Computed values

formula; space group; case; functional; remark; result
AsTeCl; No. 186; -; PET-MAD-S 1.6+D3(BJ) (machine-learned potential); -; bulk modulus 29 GPa
ZrTeSe2S2; No. 2; -; r2SCAN+D3(BJ); -; mean electron mass 0.19 electron masses
RbLi2SbBr6; R-3; -1.6% biaxial strain in the (0001) plane; r2SCAN; -; "energy relative to the unstrained cell 1.978 meV/atom; mean in-plane stress, positive in tension -0.591 GPa"
Ca3GaO; No. 221; +1.6% biaxial strain parallel to (001); r2SCAN; doubtful: the k-mesh, or the interpolation on it, may be too coarse; "density 3.089 g/cm³; mean distance to the nearest neighbour 2.587 Å; shortest distance from Ga to its first shell of neighbours 3.379 Å; strain normal to the (001) plane -1.404 %"